1. Zr2FeAl3 (R-3m), spins parallel: LDA electronic DOS in a window of about ±0.4 eV centered on the Fermi energy 0.983 states/eV per atom, spin polarisation of the electronic states near the Fermi level -8.89 %, highest spin magnetic moment among all atomic sites 1.160 μ_B
2. Au₄In₃Sn₃Sb₂ (No. 160), under biaxial strain of +0.5% in the (0001) plane: optB88-vdW electronic DOS in a window of about ±0.4 eV centered on the Fermi energy 0.436 states/eV per atom
3. Hf₈Ni₄As₃P (No. 8): TM electronic DOS in a window of about ±0.4 eV centered on the Fermi energy 0.638 states/eV per atom
4. Pt₄Ag₂InGa (No. 123), under biaxial strain of +1% in the (001) plane: PBEsol electronic DOS in a window of about ±0.4 eV centered on the Fermi energy 0.284 states/eV per atom, energy difference ΔE with respect to the unstrained lattice 1.511 meV/atom, half-trace of the in-plane stress tensor (compression negative) 1.493 GPa
5. Hf₃TiSe₇Te (No. 156), keeping the Hf₃ZrSe₇Te lattice: r²SCAN+rVV10 electronic DOS in a window of about ±0.4 eV centered on the Fermi energy 0.201 states/eV per atom
6. MoFeIrSi (R3m): PBEsol electronic DOS in a window of about ±0.4 eV centered on the Fermi energy 0.888 states/eV per atom, highest spin magnetic moment among all atomic sites 2.341 μ_B
7. CrSbS4, sheet: r2SCAN (remark: not the ground state) electronic DOS in a window of about ±0.4 eV centered on the Fermi energy 0.348 states/eV per atom, spin polarisation of the electronic states near the Fermi level 55.36 %, highest spin magnetic moment among all atomic sites 2.860 μ_B
8. Ti₄NbW₃Cu₄ (No. 2), 5 GPa: r2SCAN electronic DOS in a window of about ±0.4 eV centered on the Fermi energy 0.620 states/eV per atom
9. RuPtNi₄Si₆ (No. 25): r2SCAN electronic DOS in a window of about ±0.4 eV centered on the Fermi energy 0.229 states/eV per atom, G_Hill 88.35 GPa, modulus of elasticity (Hill average) 230.6 GPa, ν (Hill average) 0.305, longitudinal wave velocity of the polycrystalline aggregate 6.301 km/s, S-wave velocity of the polycrystalline material 3.338 km/s
10. YZnPb (No. 194): r2SCAN electronic DOS in a window of about ±0.4 eV centered on the Fermi energy 0.169 states/eV per atom
11. NbMoO5 (P4/nmm): SCAN electronic DOS in a window of about ±0.4 eV centered on the Fermi energy 0.315 states/eV per atom
12. Cd4MnPd5 (P4/mmm), spins alternating (001) planes: PBEsol electronic DOS in a window of about ±0.4 eV centered on the Fermi energy 0.320 states/eV per atom, highest spin magnetic moment among all atomic sites 3.857 μ_B
13. TiSn₂Pt₂Se₁₀ (No. 12), 1.5 GPa: OFR2 electronic DOS in a window of about ±0.4 eV centered on the Fermi energy 0.188 states/eV per atom
14. FeCdGa₅ (No. 40), keeping the FeAl₅Cd lattice: optPBE-vdW electronic DOS in a window of about ±0.4 eV centered on the Fermi energy 0.446 states/eV per atom
15. TaMnSe5 (P21/m), +1.5% uniaxial strain along [010]: LDA (remark: not the ground state) electronic DOS in a window of about ±0.4 eV centered on the Fermi energy 0.399 states/eV per atom, spin polarisation of the electronic states near the Fermi level 28.65 %, highest spin magnetic moment among all atomic sites 3.470 μ_B
16. MgAgZn₂Te₄ (No. 40), keeping the MgAgZn₂Se₄ lattice: rev-vdW-DF2 electronic DOS in a window of about ±0.4 eV centered on the Fermi energy 0.282 states/eV per atom
17. IrPdNi₄Ge₄Si₂ (No. 107): r2SCAN electronic DOS in a window of about ±0.4 eV centered on the Fermi energy 0.451 states/eV per atom
18. In2Ga2ZnCuO8 (Pm), -2% uniaxial strain along [010]: PBEsol electronic DOS in a window of about ±0.4 eV centered on the Fermi energy 0.176 states/eV per atom, spin polarisation of the electronic states near the Fermi level -78.38 %, highest spin magnetic moment among all atomic sites 0.610 μ_B, energy difference ΔE with respect to the unstrained lattice 1.928 meV/atom, longitudinal stress in uniaxial tension (+) or compression (−) -2.515 GPa
19. ScTi₃Co₈ (No. 160): r2SCAN (remark: doubtful: a missing or small moment may come from starting with too little spin, or none) electronic DOS in a window of about ±0.4 eV centered on the Fermi energy 1.275 states/eV per atom
20. Ta6Pt7 (R-3m): OFR2 electronic DOS in a window of about ±0.4 eV centered on the Fermi energy 0.772 states/eV per atom
21. In5GaN3As3 (P3m1): rev-vdW-DF2 electronic DOS in a window of about ±0.4 eV centered on the Fermi energy 0.309 states/eV per atom
22. Ag₃Mn₃VS₈ (No. 166), under biaxial strain of +0.75% in the (0001) plane: r2SCAN electronic DOS in a window of about ±0.4 eV centered on the Fermi energy 0.324 states/eV per atom, spin polarisation of the electronic states near the Fermi level 97.21 %, highest spin magnetic moment among all atomic sites 3.708 μ_B
23. Cr₂TaNbC₄ (No. 160), R3m configuration, 30% heteroatomic pairs: PBEsol electronic DOS in a window of about ±0.4 eV centered on the Fermi energy 0.601 states/eV per atom, spin polarisation of the electronic states near the Fermi level 33.22 %, highest spin magnetic moment among all atomic sites 1.445 μ_B, energy relative to the R-3m ordering with 40% unlike pairs 4.199 meV/atom
24. ZrPt₃Se₆Te₂ (No. 156): r²SCAN+rVV10 electronic DOS in a window of about ±0.4 eV centered on the Fermi energy 0.275 states/eV per atom
25. TiNb₂MoS₈ (No. 44), 1 GPa: r²SCAN+D3(BJ) electronic DOS in a window of about ±0.4 eV centered on the Fermi energy 0.610 states/eV per atom
26. Au₂Cu₂O₃ (No. 141), keeping the Ag₂Cu₂O₃ lattice: PBEsol (remark: doubtful) electronic DOS in a window of about ±0.4 eV centered on the Fermi energy 0.477 states/eV per atom, highest spin magnetic moment among all atomic sites 0.181 μ_B
27. Ca₃FeRuS₈ (No. 160): r2SCAN electronic DOS in a window of about ±0.4 eV centered on the Fermi energy 0.351 states/eV per atom, spin polarisation of the electronic states near the Fermi level 13.91 %, highest spin magnetic moment among all atomic sites 3.044 μ_B
28. Ti8NiHg3 (P4/mmm): HSE06 electronic DOS in a window of about ±0.4 eV centered on the Fermi energy 0.633 states/eV per atom
29. Ta₂CoIrGe₂ (No. 26), under biaxial strain of -1.2% in the (100) plane: WC (remark: doubtful: the average over energy may be far from the value at the Fermi level itself, and can even change the other way) electronic DOS in a window of about ±0.4 eV centered on the Fermi energy 0.468 states/eV per atom
30. CaMgAg3AuIn2 (R3m), R3m order with 50% unlike pairs: LDA electronic DOS in a window of about ±0.4 eV centered on the Fermi energy 0.320 states/eV per atom
31. Co₆NiTa₂Sn₂ (No. 156): r²SCAN+rVV10 electronic DOS in a window of about ±0.4 eV centered on the Fermi energy 1.021 states/eV per atom
32. ZrCrGaC (No. 156): r²SCAN+rVV10 electronic DOS in a window of about ±0.4 eV centered on the Fermi energy 0.371 states/eV per atom, spin polarisation of the electronic states near the Fermi level 19.72 %, highest spin magnetic moment among all atomic sites 2.038 μ_B